## Ge₃Ir₂Te₃ in R3̄, #148, start: r²SCAN
G0W0 from r2SCAN results
minimum direct band gap E_g (G0W0 on r2SCAN): 0.96 eV
energy difference between the lowest direct and fundamental quasiparticle gaps (G₀W₀, r²SCAN starting point): 0.00 eV

## BeBrCl in Cmmm, #65
r2SCAN, of the electrons alone, at long wavelengths results
Δn: 0.067
index of refraction: 1.703

## AgTmTe2 in P-421m
r2SCAN+rVV10 results
E_f: -1.04 eV per atom

## Li₃LaAs₂ in P3̄m1, #164
DD-r2SCANH with spin-orbit coupling results
calculated bandgap: 1.04 eV